Computed values

Calculations on Ti₂CoSb (P2₁/m) with PET-OMat-S (machine-learned potential) yield a Hill shear modulus of 56.47 GPa, an E_VRH of 145.6 GPa, a Poisson's ratio νH in the Hill approximation of 0.289, a longitudinal wave velocity of the polycrystalline aggregate of 5.334 km s⁻¹, a speed of sound (shear waves, polycrystal) of 2.905 km s⁻¹ and a Debye temperature ΘD from the average sound velocity of 374.1 K.

With r²SCAN, we obtain for Ni₆Pd₂Sn₃Sb (Pmm2) (+0.5% uniaxial strain along [001]) an a of 4.328 Å, a length of lattice vector b of 5.062 Å, a cell length c of 8.814 Å, a volumetric mass density of 8.969 g/cm^3, a mean NN distance of 2.553 Å and a shortest center-to-vertex distance in the Sb coordination polyhedron of 2.613 Å.